Calculated properties

| formula | symmetry | system | theory | remark | lowest Γ-point phonon frequency excluding acoustic modes (imaginary reported as negative) [cm⁻¹] |
|---|---|---|---|---|---|
| tetragonal Co5PbGe | P4/mmm, no. 123 | - | HSE06 | doubtful: the cell isn't fully relaxed | -288.1 |
| monoclinic C14H8N2 | P2_1, no. 4 | at 1.5 gigapascals | r2SCAN+D3(BJ) | doubtful: this method may have relaxed the cell to another structure than the given one | 38.28 |
| CuGaSiTe4 | I-4 | - | PBEsol+D3(BJ) | - | 60.06 |
| Cu2CaGeTe4 | I-4 | - | MACE-MPA-0+D3(BJ) (machine-learned potential) | - | 21.69 |
| tetragonal U2Cu4Bi5 | I4/mmm, no. 139 | - | PET-OMat-S (machine-learned potential) | not the ground state | -40.17 |
| tetragonal FePt2Zn | P4/mmm, no. 123 | - | PBEsol | - | 82.43 |
| tetragonal tantalum(IV) oxide | I4_1/a, no. 88 | - | HSE06 | - | 57.07 |
| orthorhombic TaIr2 | Cmcm, no. 63 | - | PET-OMat-S (machine-learned potential) | - | 64.85 |
| monoclinic Sr2Ca3Ni2 | C2/m, no. 12 | - | PBEsol | - | 70.56 |
| tetragonal CsZn4P2As | P4/mmm, no. 123 | - | PET-OMat-S (machine-learned potential) | - | 36.68 |
| cubic Cu6MoO8 | Pm-3, no. 200 | - | SevenNet-0 (machine-learned potential) | - | 80.11 |
| SnSi7 | I-42m | on the lattice of GeSi7 | PBEsol | - | 86.45 |
| Sr2GaSiAs | P21/m | - | PET-OMat-S (machine-learned potential) | - | 48.79 |
| cubic NbRuFeIn | F-43m, no. 216 | - | HSE06 | - | 186.6 |
| triclinic C48H20Cl4 | P-1, no. 2 | at 2 gigapascals | r2SCAN+D3(BJ) | - | 46.38 |
| tetragonal manganese disilicide | P4/mmm, no. 123 | - | PET-OMat-S (machine-learned potential) | - | 165.0 |